Simulation summary

orthorhombic Fe2Pt3PdNi2 in Pmm2 by GGA-PBE → DOS near E_F (about ±0.4 eV) 0.967 states/eV per atom, spin polarisation of the electronic states near the Fermi level -47.18 %, maximum site-projected spin moment 3.165 μB
InTe, sheet, two layers, turned 180°, Te over Te by PBE+D3(BJ) → adhesion energy between the two layers 0.177 J m-2
Sn2Pb2SSe3 in Pm, 4 + 4 superlattice by rev-vdW-DF2 → volume 27.9 Å³ per atom
hexagonal MoWS2Se2 in P-6m2, 1 + 1 superlattice by PBE+D3(BJ) → C13 12.17 GPa, C33 68.08 GPa, C44 23.03 GPa, isotropic Poisson ratio (VRH) 0.197
monoclinic ZrSnS4 in P2/m by PBE+D3(BJ) → cell length a 5.744 angstrom, cell parameter along the b axis 3.642 angstrom, cell parameter along the c axis 6.408 angstrom, density ρ 4.192 g cm⁻³, average nearest-neighbor distance 2.557 angstrom, β (conventional cell) 91.96 deg
tetragonal ZnCdSeTe in P-4m2, 4 + 4 superlattice by GGA-PBEsol → direction-averaged hole mass m_h (harmonic mean) 0.161 m0
trigonal InAlPBi in P3m1 by GGA-PBE → density ρ 5.426 g cm⁻³, average nearest-neighbor distance 2.615 angstrom, cell length a 4.284 angstrom, cell parameter along the c axis 7.351 angstrom, mean separation ⟨d⟩ between bismuth and its 4 closest neighbors 2.829 angstrom
CdCl2, sheet, two layers, turned 180°, Cl over Cd by r²SCAN+D3(BJ) → cell length a 3.831 angstrom, average nearest-neighbor distance 2.643 angstrom, distance between the outermost atomic planes 8.786 angstrom, center-to-center interlayer distance 5.887 angstrom